DFT results

[HSE06+D3] InSbO3 (Pnma): calculated bandgap energy = 3.26 eV